First-principles data

transition-state theory on HSE06-D3(BJ)//r2SCAN+rVV10 run on methylated amorphous SiO2 (a model of SiOCH), with 2.8 Si-CH3 and 1.4 OH per nm², reaction O-H* + Cu(hfac)2 → O-Cu(hfac)* + Hhfac (Cu(hfac)2 = bis(hexafluoroacetylacetonato)copper), 2.90 nm² cell, gas at 10 Pa (remark: r2SCAN+rVV10 missed its lab check on sticking probabilities; one patch of a glass that a learned potential made; the slab may have a lower form) finished: Arrhenius activation energy of the reaction from the adsorbed state at 250 °C = 1.20 eV, log10(k/s⁻¹) from the adsorbed state at 250 °C = 1.1, log10 of the reactive uptake coefficient at 250 °C = -7.6
transition-state theory on optB88-vdW//r2SCAN+rVV10 run on bare TiN(100), reaction [C4H11O3Si]* + Mo(CO)6 → [C4H11O3Si]Mo(CO)5* + CO at a full inhibitor layer of butyltrihydroxysilane (bound by Si(nBu)(OH)3 → SiC4H11O3* + ½ H2; 5.6 per nm²), 1.78 nm² cell, gas at 10 Pa (remark: not checked against measurements; from a constrained structure, not a true saddle; with estimated vibrations) finished: Arrhenius activation energy of the reaction from the adsorbed state at 250 °C = 6.59 eV, log10(k/s⁻¹) from the adsorbed state at 250 °C = -52.9, log10 of the reactive uptake coefficient at 250 °C = -66.2
transition-state theory on optB88-vdW//r2SCAN+rVV10 run on amorphous HfO2 surface with an OH density of 6.7 nm⁻², reaction O-H* + LaCp3 → O-La(C5H5)2* + CpH (LaCp3 = tris(cyclopentadienyl)lanthanum) at a full inhibitor layer of butanethiol (bound by BuSH + OH* → C4H9S* + H2O; 3.3 per nm²), less one molecule per cell,, 1.19 nm² surface unit cell, gas-phase pressure of 10 Pa (remark: not checked against measurements; one patch of a glass that a learned potential made; with estimated vibrations) finished: Arrhenius activation energy of the reaction from the adsorbed state at 250 °C = 0.69 eV, log10(k/s⁻¹) from the adsorbed state at 250 °C = 6.5, log k_b (base 10, backward reaction, s⁻¹) at 250 °C = 8.9, Arrhenius desorption energy E_des of the gaseous product, T = 250 °C = 0.74 eV, 250 °C desorption rate constant of the gaseous product, as log10(k/s⁻¹) = 9.2, log10 of the reactive uptake coefficient at 250 °C = 0.0